Calculations on SrLaNi4Si2 [P-6m2] with r2SCAN yield an interband ε_2 at 0.5 eV of 27, an interband ε_2 at 0.75 eV of 27, an interband ε_2 at 1 eV of 16, an interband ε_2 at 1.25 eV of 16, an interband ε_2 at 1.5 eV of 13 and an interband ε_2 at 2 eV of 12. With r2SCAN, we obtain for Sc3Ir2Zn [Cmmm] an interband ε_2 at 3 eV of 8.7 and an interband ε_2 at 5 eV of 14. With r2SCAN, we obtain for Ca2AlSi2 [Immm] an interband ε_2 at 0.5 eV of 18, an interband ε_2 at 0.75 eV of 8.6, an interband ε_2 at 1 eV of 12, an interband ε_2 at 1.25 eV of 17, an interband ε_2 at 1.5 eV of 27 and an interband ε_2 at 2 eV of 14. Calculations on ordered Ba3PBr1.5Cl0.5 [C2/m] with r²SCAN+rVV10 yield an interband ε_2 at 0.5 eV of 2.9, an interband ε_2 at 0.75 eV of 1.8, an interband ε_2 at 1 eV of 0.79, an interband ε_2 at 1.25 eV of 0.48, an interband ε_2 at 1.5 eV of 0.36 and an interband ε_2 at 2 eV of 0.80. Calculations on CaCoZn2Ga [P4/mmm] with r2SCAN yield an interband ε_2 at 0.5 eV of 11, an interband ε_2 at 0.75 eV of 7.1, an interband ε_2 at 1 eV of 8.9, an interband ε_2 at 1.25 eV of 13, an interband ε_2 at 1.5 eV of 14 and an interband ε_2 at 2 eV of 23. With r2SCAN, we obtain for La8ZnGa2 [C2/m] an interband ε_2 at 3 eV of 10 and an interband ε_2 at 5 eV of 4.8. Calculations on LaMgRh2Ga2 [P-3m1] with r2SCAN yield an interband ε_2 at 0.5 eV of 46, an interband ε_2 at 0.75 eV of 38, an interband ε_2 at 1 eV of 34, an interband ε_2 at 1.25 eV of 25, an interband ε_2 at 1.5 eV of 18 and an interband ε_2 at 2 eV of 15. Calculations on CoNi2B [Cmcm] with r2SCAN yield an interband ε_2 at 3 eV of 12 and an interband ε_2 at 5 eV of 6.8. With r2SCAN, we obtain for TaRu2Pt [P4/mmm] an interband ε_2 at 0.5 eV of 60, an interband ε_2 at 0.75 eV of 44, an interband ε_2 at 1 eV of 29, an interband ε_2 at 1.25 eV of 27, an interband ε_2 at 1.5 eV of 25 and an interband ε_2 at 2 eV of 35. With r2SCAN, we obtain for CuZnP [R3m] an interband ε_2 at 3 eV of 20 and an interband ε_2 at 5 eV of 8.7. Calculations on CaLaPd5Si2 [P4/mmm] with r2SCAN yield an interband ε_2 at 0.5 eV of 45, an interband ε_2 at 0.75 eV of 35, an interband ε_2 at 1 eV of 33, an interband ε_2 at 1.25 eV of 20, an interband ε_2 at 1.5 eV of 26 and an interband ε_2 at 2 eV of 18. With r2SCAN, we obtain for Y2ScZn [Imm2] an interband ε_2 at 0.5 eV of 68, an interband ε_2 at 0.75 eV of 48, an interband ε_2 at 1 eV of 31, an interband ε_2 at 1.25 eV of 20, an interband ε_2 at 1.5 eV of 18 and an interband ε_2 at 2 eV of 16.